DFT results

According to r2SCAN, Hf2CuSi3 (space group Pnma) has a formation energy of -0.46 eV per atom.

At the r2SCAN+rVV10 level, gallium(III) sulfide (Ga$_{2}$S$_{3}$) (space group C222$_{1}$, #20) shows a formation energy of -0.81 eV per atom. As measured, Ga2S3 (Cc) has a formation enthalpy of -122.8 kcal/mol (298 K).

At the r2SCAN+U level, BaCuFeF$_{6}$ (barium copper iron fluoride) (space group P2$_{1}$2$_{1}$2$_{1}$, #19) shows a formation energy of -2.86 eV per atom.

At the r2SCAN+rVV10 level, Ag$_{2}$MgO$_{2}$ (silver magnesium oxide) (space group P-1, #2) shows a formation energy of -1.25 eV per atom.

At the r2SCAN level, ZrO2 (space group C2/c) shows a formation energy of -3.58 eV per atom. Experimentally, ZrO2 (monoclinic, P21/c) has a formation enthalpy of -261.5 kcal/mol (298 K).

At the r2SCAN+rVV10 level, TiO(NO3)2 (space group P-421c) shows a formation energy of -1.19 eV per atom.

At the r2SCAN level, intermetallic Ni$_{2}$Pd$_{3}$Cu (space group P4/mmm, #123) shows a formation energy of -0.01 eV per atom.

At the r2SCAN level, Cu3Ga (space group Pmmn) (no spin) shows a formation energy of -0.10 eV per atom.

According to r2SCAN, CaZnSnN$_{2}$ (calcium zinc tin nitride) (space group P2$_{1}$/c, #14) has a formation energy of -0.57 eV per atom.

At the r2SCAN level, intermetallic Hf$_{2}$TiNbAl$_{2}$ (space group P-4m2, #115) shows a formation energy of -0.26 eV per atom.

According to r2SCAN+U, CuMgFeO$_{3}$ (copper magnesium iron oxide) (space group P2$_{1}$/m, #11) has a formation energy of -1.85 eV per atom.

At the r2SCAN+rVV10 level, PtGeF8 (space group Pc) (no spin) shows a formation energy of -2.02 eV per atom.

According to r2SCAN+rVV10, CrRuTe$_{3}$ (chromium ruthenium telluride) (space group Pmn2$_{1}$, #31) has a formation energy of -0.36 eV per atom.

At the r2SCAN+rVV10 level, Sc2Te3 (space group P21/m) shows a formation energy of -1.41 eV per atom.

At the r2SCAN level, AuAsO3 (space group Pnna) shows a formation energy of -0.76 eV per atom.

According to r2SCAN, intermetallic Mn$_{7}$Ir (space group Fm-3m, #225) has a formation energy of -0.16 eV per atom.

At the r2SCAN+rVV10 level, intermetallic Mg$_{2}$CdBi$_{2}$ (space group P2$_{1}$/m, #11) shows a formation energy of -0.19 eV per atom.

According to r2SCAN+rVV10, HfWO$_{5}$ (hafnium tungsten oxide) (space group P-1, #2) has a formation energy of -2.96 eV per atom.

According to r2SCAN, intermetallic Zr$_{2}$Mn$_{5}$Sn$_{3}$ (space group I4/mmm, #139) has a formation energy of -0.26 eV per atom.

At the r2SCAN+rVV10 level, VO (space group Pmmn) shows a formation energy of -2.28 eV per atom. Experiment gives VO (Fm-3m) a formation enthalpy of -418 kJ/mol (298 K).

According to r2SCAN, Mg$_{5}$O$_{3}$ (magnesium oxide) (space group I4/mmm, #139) has a formation energy of -2.06 eV per atom.

According to r2SCAN, Ga$_{2}$Ge (gallium germanide) (space group Pmma, #51) has a formation energy of 0.17 eV per atom.

According to r2SCAN, Ti3SiC (space group Pnma) (no spin) has a formation energy of -0.88 eV per atom.

According to r2SCAN, MoIrAl3 (space group I4mm) has a formation energy of -0.46 eV per atom.